| Formula | Space group | Theory | Result |
|---|---|---|---|
| Hf2Nb2CN3 | No. 47 | PET-MAD-S 1.6 (machine-learned potential) | G_Hill 121.2 GPa; VRH Young's modulus 310.9 GPa; Poisson's ratio (Hill) 0.282; longitudinal acoustic velocity (polycrystalline average) 6.069 km s⁻¹; polycrystalline shear wave velocity 3.344 km s⁻¹; Debye temperature from elastic wave velocities 492.6 K |
| InGa2Al3Sb6 | No. 25 | PET-OMAD-S (machine-learned potential) | G_Hill 26.19 GPa; VRH Young's modulus 66.65 GPa; Poisson's ratio (Hill) 0.272; Vickers hardness (empirical model) 3.955 GPa; longitudinal acoustic velocity (polycrystalline average) 4.110 km s⁻¹; polycrystalline shear wave velocity 2.300 km s⁻¹ |
| BiScO3 (bismuth scandate) | No. 161 | DFT-PBEsol | G_Hill 49.45 GPa; VRH Young's modulus 129.3 GPa; C11 214.3 GPa; C12 117.5 GPa; C13 61.36 GPa; C33 142.4 GPa |
| VGaRu2 | No. 123 | MACE-MPA-0 (machine-learned potential) | G_Hill 116.1 GPa; VRH Young's modulus 299.7 GPa; C11 383.7 GPa; C12 170.6 GPa; C13 162.6 GPa; C33 387.1 GPa |
| CaPtPb2O6 | No. 65 | MACE-MPA-0 (machine-learned potential) | G_Hill 41.84 GPa; VRH Young's modulus 108.7 GPa; Poisson's ratio (Hill) 0.298; longitudinal acoustic velocity (polycrystalline average) 4.184 km s⁻¹; polycrystalline shear wave velocity 2.243 km s⁻¹; Debye temperature from elastic wave velocities 303.1 K |
| Co4RuWSi4 | No. 65 | MACE-MPA-0 (machine-learned potential) | G_Hill 37.13 GPa; VRH Young's modulus 105.2 GPa; highest phonon frequency at q = 0 for the cell used in the calculation 529.5 cm⁻¹; Poisson's ratio (Hill) 0.416; longitudinal acoustic velocity (polycrystalline average) 5.427 km s⁻¹; polycrystalline shear wave velocity 2.056 km s⁻¹ |
| Ca2MnNi2 | No. 12 | PET-OMat-S (machine-learned potential) | G_Hill 31.01 GPa; VRH Young's modulus 78.37 GPa; Poisson's ratio (Hill) 0.264; longitudinal acoustic velocity (polycrystalline average) 4.725 km s⁻¹; polycrystalline shear wave velocity 2.677 km s⁻¹; Debye temperature from elastic wave velocities 329.9 K |
| Ni5Sn | Cmmm | MACE-MPA-0 (machine-learned potential) | G_Hill 72.76 GPa; VRH Young's modulus 191.3 GPa; Poisson's ratio (Hill) 0.315; longitudinal acoustic velocity (polycrystalline average) 5.378 km s⁻¹; polycrystalline shear wave velocity 2.796 km s⁻¹; Debye temperature from elastic wave velocities 404.0 K |
| Cu2Ga2SO3 | Cm | SevenNet-0 (machine-learned potential) | G_Hill 29.22 GPa; VRH Young's modulus 78.66 GPa; Poisson's ratio (Hill) 0.346; longitudinal acoustic velocity (polycrystalline average) 4.626 km s⁻¹; polycrystalline shear wave velocity 2.246 km s⁻¹; Debye temperature from elastic wave velocities 324.5 K |
| ordered LuTe0.5S0.5 | No. 160 | DFT-PBEsol | G_Hill 54.03 GPa; VRH Young's modulus 134.9 GPa; C11 144.2 GPa; C12 47.75 GPa; C13 68.18 GPa; C33 153.6 GPa |
| SrO2 (strontium peroxide) | No. 15 | PET-OMAD-S (machine-learned potential) | G_Hill 40.33 GPa; VRH Young's modulus 102.8 GPa; Poisson's ratio (Hill) 0.275; longitudinal acoustic velocity (polycrystalline average) 5.375 km s⁻¹; polycrystalline shear wave velocity 2.996 km s⁻¹; Debye temperature from elastic wave velocities 405.1 K |
| RbCs2TeH | No. 123 | MACE-MPA-0 (machine-learned potential) | G_Hill 9.26 GPa; VRH Young's modulus 23.21 GPa; C11 35.79 GPa; C12 6.18 GPa; C13 7.08 GPa; C33 29.34 GPa |